DFT results

Crystal  Symmetry  Theory  Bulk modulus [GPa]
In₂Al₂PSbAs₂  Cmm2, orthorhombic  HSE  65
BeZn₄S₅ (beryllium zinc sulfide)  I4̄m2, tetragonal  PET-OMAD-S (machine-learned potential)  79
intermetallic YScCu  P4/nmm, tetragonal  GGA-PBEsol  67
Cr2AgS4  C2/m  GGA-PBEsol  68
KCd₂Zn₂As₃ (potassium cadmium zinc arsenide)  R3̄m, rhombohedral  PET-MAD-S 1.6 (machine-learned potential)  43
AuPd2InSn2  P-3m1  GGA-PBEsol  83
intermetallic CaMgAu₄In₂  R3̄m, rhombohedral  PET-OMat-S (machine-learned potential)  61
Mg₂AgInSe₄ (magnesium silver indium selenide)  I4̄2m, tetragonal  r²SCAN  51
Sc4CuAg5  Cmmm  GGA-PBEsol  99
intermetallic NiAu₂Zn₃  P4/mmm, tetragonal  GGA-PBEsol  150
K3Ag3Sb2  R-3m  GGA-PBEsol  22
MgCuP (magnesium copper phosphide)  P4/nmm, tetragonal  GGA-PBEsol  100
HfNbCSn  P3̄m1, trigonal  GGA-PBEsol  162
MoPt3Cu2  P4/mmm  GGA-PBEsol  244
Zr₃Ti₃Ge₂Si  P6̄2m, hexagonal  GGA-PBEsol  142
LiBaBiI3Cl3  P1  SevenNet-l3i5 (machine-learned potential)  17